Pnma LaYO₃(110)/P6₃cm YInO₃(112̄0) interface | r2SCAN+rVV10 | separation work 1.09 J m-2 | shortest interatomic distance across the interface 2.05 angstrom | interfacial dipole energy -1.28 eV
F4̄3m AlAs(100) deposited on F4̄3m GaAs(100), coincidence cell 2 | HSE06 (remark: this method missed its lab check) | conduction band lineup (AlAs measured from GaAs) 0.10 eV [measured: the interface of GaAs with AlAs: conduction band offset 0.29 eV (AlAs's edge is the higher, 300 K)]
VNi₂/AlGaN₂(101̄0) | r2SCAN with HSE06 band edges (remark: this method failed its lab check) | electron injection barrier 1.66 eV | hole injection barrier 2.52 eV
Si₀.₅Ge₀.₅ on (001) Si with P substitution for either Ge or Si at the interface, 1.69·10¹⁴ at./cm² | r2SCAN (remark: the alloy is an ordered stand-in) | energy difference ΔE (Si site in the bulk-like region of Si₀.₅Ge₀.₅ minus main interfacial site) 0.18 eV | energy difference ΔE (Ge site in the bulk-like region of Si₀.₅Ge₀.₅ minus main interfacial site) 0.13 eV
Pm3̄m SrTiO₃(110)/Fm3̄m Mg₂Ge(111) interface | r2SCAN+rVV10 | separation work 0.97 J m-2 | shortest interatomic distance across the interface 1.94 angstrom | interfacial dipole energy 0.58 eV
Bi(0001) on KBr(001) (rock salt structure) | r2SCAN+rVV10 with HSE06 band edges | electron injection barrier 2.76 eV
Ni₂B/InAlAs₂(001) | r2SCAN with HSE06 band edges (remark: this method failed its lab check) | electron injection barrier 0.66 eV | hole injection barrier 0.70 eV
P2₁/m ZrS₃(001)/Cmc2₁ Si₂N₂O(110) interface | r2SCAN+rVV10 | separation work 0.34 J m-2 | shortest interatomic distance across the interface 2.52 angstrom | interfacial dipole energy -1.34 eV
interstitial H at the TiC(111)/4H-SiC(0001̄) interface, 0.76·10¹⁴ at./cm² | r2SCAN (remark: the reference site may not be converged; an idealized interface; this method failed its lab check on Si and Ge) | dopant energy at the interface minus that in bulk 4H-SiC -1.38 eV | energy of segregation to the interface from within TiC 0.18 eV
P-6m2 MoP(10-10) on P42/mnm MgSb2O6(100) | r2SCAN+rVV10 (remark: this method failed a lab check: work of separation) | separation work 1.43 J m-2
GaN with an a-Sc₀.₆La₀.₄O₁.₅ overlayer | r2SCAN with hybrid band edges (remark: a learned potential made the glass) | VBO (barrier for holes) 0.742 eV
Pm3̄m FeNi₃(111)/P6₃/mcm Ta₅N₆(0001) interface | r2SCAN+rVV10 | separation work 3.36 J m-2 | shortest interatomic distance across the interface 2.61 angstrom | contact potential difference Φ(FeNi₃) − Φ(Ta₅N₆) 1.00 eV